PBEsol gives AlB3GaN5 [R3m] a mean electron mass of 0.44 m_e.